First-principles data

the reaction Mo(acac)3* → Mo(CH3C(O)CC(CH3)O)(acac)2* + H* on Mo(110) precovered with 11.4 Si per nm², 1.75 nm² cell, acac: acetylacetonate by harmonic transition-state theory on RPBE//rev-vdW-DF2 (remark: may be too fast, as any rise to the separated fragments isn't counted) -> log10 of the probability of reaction per surface impingement from the gas at 300 °C -23.1
reaction Sc(Me-amd)Cp2* → Sc(Me-amd)(Cp)* + (Cp)* on Al/Sc-terminated Al3Sc(111) precovered with 3.4 C2H5 per nm², 2.03 nm² cell, Me-amd: N,N'-dimethylacetamidinate by harmonic transition-state theory on optB88-vdW//rev-vdW-DF2 (remark: the same calculation in rev-vdW-DF2 missed its lab check on clean surfaces' barriers; any barrier to entering the layer is left out; may be too fast, as any rise to the separated fragments isn't counted) -> log10 of the reactive sticking probability at 300 °C, assuming no blocking by the layer -8.6
the reaction Ni(dmap)2* → Ni(CH3N(CH3)CH2C(CH3)O)(dmap)* + H* on Ni/Si-terminated NiSi(111) precovered with 3.9 I per nm², 1.54 nm² cell, dmap: 1-dimethylamino-2-propoxide by harmonic transition-state theory on r2SCAN+rVV10//rev-vdW-DF2 (remark: the same calculation in rev-vdW-DF2 missed its lab check on clean surfaces' barriers; the saddle has no imaginary mode on a rigid slab; any barrier to entering the layer is left out; may be too fast, as any rise to the separated fragments isn't counted) -> log10 of the reactive sticking probability at 300 °C, assuming no blocking by the layer 0.0
SiH<sub>2</sub>I<sub>2</sub>* → SiH<sub>2</sub>I* + I* on Cl-precovered, Si-terminated tetragonal WSi<sub>2</sub>(112) (8.0 Cl/nm²), periodic surface cell of 1.24 square nanometres by harmonic transition-state theory on optB88-vdW//rev-vdW-DF2 (remark: the same calculation in rev-vdW-DF2 missed its lab check on clean surfaces' barriers; the layer has a lower arrangement that the search missed; the surface itself rearranges; counts from the reactant's rearranged layer; the top may be too high, as its layer is in a higher form than the reactant's; may include a further rebuilding of the surface; no saddle, and the path may rise further) -> log10 of the reactive sticking probability at 300 °C, assuming no blocking by the layer -23.0
H<sub>2</sub>* → 2 H* on O-precovered Rh(211) (7.5 O/nm²), periodic surface cell of 1.07 square nanometres by harmonic transition-state theory on rev-vdW-DF2 (remark: this method missed its lab check on clean surfaces' barriers; any barrier to entering the layer is left out) -> log10 of the reactive sticking probability at 300 °C, assuming no blocking by the layer 0.0
reaction Ru(cymene)(chd)* → Ru(cyclo[CH2CHCHCHCHCH])(cymene)* + H* on Ru(10-15) precovered with 5.9 NH per nm², 1.69 nm² cell, chd: 1,3-cyclohexadiene, cymene: p-cymene by harmonic transition-state theory on RPBE//rev-vdW-DF2 (remark: the layer rearranges into a higher form than its reference, and a lower one may exist; the search may have missed a lower arrangement of the layer; may be too fast, as any rise to the separated fragments isn't counted) -> log10 of the reactive sticking probability at 300 °C, assuming no blocking by the layer -24.6
reaction SiH3N(CH3)2* → N(CH3)2* + SiH3* on Si-terminated CoSi2(111) precovered with 2.7 Me-amd per nm², 1.49 nm² cell, Me-amd: N,N'-dimethylacetamidinate by harmonic transition-state theory on r2SCAN+rVV10//rev-vdW-DF2 (remark: the same calculation in rev-vdW-DF2 missed its lab check on clean surfaces' barriers; the layer has a lower arrangement that the search missed; the layer rearranges into a higher form than its reference, and a lower one may exist; only an estimate, as no saddle converged; may be too fast, as any rise to the separated fragments isn't counted) -> log10 of the reactive sticking probability at 300 °C, assuming no blocking by the layer -12.1
elementary step Cu(Me-amd)(ads) → Cu(CH<sub>3</sub>NC(CH<sub>3</sub>)NCH<sub>2</sub>)(ads) + H(ads) on Cu(111), Me-amd: N,N'-dimethylacetamidinate by harmonic transition-state theory on RPBE//rev-vdW-DF2 -> log10 of the probability of reaction per surface impingement from the gas at 300 °C -1.4
dissociation of adsorbed Si<sub>2</sub>H<sub>6</sub> into adsorbed SiH<sub>3</sub>SiH<sub>2</sub> and H on the Br-covered, Si-terminated Mo<sub>3</sub>Si(110) surface (7.4 Br nm⁻²), periodic surface cell of 1.35 square nanometres by harmonic transition-state theory on RPBE//rev-vdW-DF2 (remark: the layer rearranges into a higher form than its reference, and a lower one may exist) -> log10 of the reactive sticking probability at 300 °C, assuming no blocking by the layer -20.8
the reaction SiCl4* → SiCl3* + Cl* on Si-terminated MnP-type RhSi(011) (axes b < a < c) precovered with 3.8 CH2CHCH2 per nm², 1.58 nm² cell by harmonic transition-state theory on optB88-vdW//rev-vdW-DF2 (remark: the same calculation in rev-vdW-DF2 missed its lab check on clean surfaces' barriers; counts from the reactant's rearranged layer; the top may be too high, as its layer is in a higher form than the reactant's; the barrier may be too low, as DFT didn't follow the whole path; may be too fast, as any rise to the separated fragments isn't counted) -> log10 of the reactive sticking probability at 300 °C, assuming no blocking by the layer -15.0
the reaction SiF4* → SiF3* + F* on Ru/Si-terminated CsCl-type RuSi(110) precovered with 12.3 F per nm², 0.97 nm² cell by harmonic transition-state theory on optB88-vdW//rev-vdW-DF2 (remark: the same calculation in rev-vdW-DF2 missed its lab check on clean surfaces' barriers; the layer has a lower arrangement that the search missed; the surface itself rearranges; counts from the reactant's rearranged layer; may include a further rebuilding of the surface) -> log10 of the reactive sticking probability at 300 °C, assuming no blocking by the layer -19.1
reaction Ir(cod)(Cp)* → Ir(cyclo[CCH2CH2CHCHCH2CH2CH])(Cp)* + H* on Ir(211) precovered with 5.5 H per nm², 1.82 nm² cell, cod: 1,5-cyclooctadiene by harmonic transition-state theory on optB88-vdW//rev-vdW-DF2 (remark: the same calculation in rev-vdW-DF2 missed its lab check on clean surfaces' barriers; the barrier may be far too high, as the path may not begin at the reactant's lowest pose; may be too fast, as any rise to the separated fragments isn't counted) -> log10 of the reactive sticking probability at 300 °C, assuming no blocking by the layer 0.0
the reaction Cu(P(CH3)3)(Cp)* → Cu(P(CH3)3)* + (Cp)* on Al-terminated θ-CuAl2(001) precovered with 21.9 Cu per nm², 1.83 nm² cell by harmonic transition-state theory on optB88-vdW//rev-vdW-DF2 (remark: the same calculation in rev-vdW-DF2 missed its lab check on clean surfaces' barriers; the layer has a lower arrangement that the search missed; the saddle has no imaginary mode on a rigid slab; the layer is metastable; may be too fast, as any rise to the separated fragments isn't counted) -> log10 of the probability of reaction per surface impingement from the gas at 300 °C 0.0
decomposition of RuF5* to RuF4* + F* over aluminum-terminated RuAl(100) with preadsorbed ruthenium (22.3 atoms/nm²), 1.07 nm² cell by harmonic transition-state theory on RPBE//rev-vdW-DF2 (remark: the layer has a lower arrangement that the search missed; counts from the reactant's rearranged layer; the layer is metastable; may be too fast, as any rise to the separated fragments isn't counted; further bonds break past the saddle) -> log10 of the probability of reaction per surface impingement from the gas at 300 °C 0.0
HI* → H* + I* on Si-terminated NbSi<sub>2</sub>(10-12) with 7.8 F/nm² precoverage, periodic surface cell of 1.53 square nanometres by harmonic transition-state theory on RPBE//rev-vdW-DF2 (remark: the layer has a lower arrangement that the search missed; the barrier may be too high, as the path starts above the reactants' lowest state; the surface itself rearranges; counts from the reactant's rearranged layer; the top may be too high, as its layer is in a higher form than the reactant's; any barrier to entering the layer is left out) -> log10 of the reactive sticking probability at 300 °C, assuming no blocking by the layer -10.5
the reaction Co(CH2CHCH2)(CO)3* → Co(CH2CHCH2)(CO)2* + CO* on Co/Si-terminated CoSi(100) precovered with 15.4 H per nm², 1.56 nm² cell by harmonic transition-state theory on rev-vdW-DF2 (remark: this method missed its lab check on clean surfaces' barriers; may be too fast, as any rise to the separated fragments isn't counted) -> log10 of the reactive sticking probability at 300 °C, assuming no blocking by the layer -2.9
the reaction Ni(CO)4* → Ni(CO)3* + CO* on Ni-terminated δ-Ni2Si(100) (axes b < a < c) precovered with 7.6 H per nm², 1.05 nm² cell by harmonic transition-state theory on optB88-vdW//rev-vdW-DF2 (remark: the same calculation in rev-vdW-DF2 missed its lab check on clean surfaces' barriers; the barrier may be too high, as the path starts above the reactants' lowest state; the layer rearranges into a higher form than its reference, and a lower one may exist; may be too fast, as any rise to the separated fragments isn't counted) -> log10 of the reactive sticking probability at 300 °C, assuming no blocking by the layer 0.0
dissociation of Al(C<sub>2</sub>H<sub>5</sub>)<sub>3</sub>* into Al(C<sub>2</sub>H<sub>5</sub>)<sub>2</sub>* and C<sub>2</sub>H<sub>5</sub>* on the Al/Co-terminated CoAl(110) surface precovered with 17.6 Co atoms per nm², periodic surface cell of 0.91 square nanometres by harmonic transition-state theory on rev-vdW-DF2 (remark: this method missed its lab check on clean surfaces' barriers; the barrier may be far too high, as the path may not begin at the reactant's lowest pose; the barrier may be far too high, as the top wasn't joined to the reactant; the barrier may be too low, as DFT didn't follow the whole path; no saddle, as the path falls straight to the products; may be too fast, as any rise to the separated fragments isn't counted) -> log10 of the probability of reaction per surface impingement from the gas at 300 °C 0.0
the reaction TaCl5* → TaCl4* + Cl* on Si-terminated TaSi2(10-12) precovered with 7.9 Cl per nm², 1.53 nm² cell by harmonic transition-state theory on optB88-vdW//rev-vdW-DF2 (remark: the same calculation in rev-vdW-DF2 missed its lab check on clean surfaces' barriers; the layer has a lower arrangement that the search missed; the saddle has no imaginary mode on a rigid slab; the surface itself rearranges; counts from the reactant's rearranged layer; the top may be too high, as its layer is in a higher form than the reactant's; may include a further rebuilding of the surface; may be too fast, as any rise to the separated fragments isn't counted) -> log10 of the reactive sticking probability at 300 °C, assuming no blocking by the layer -16.3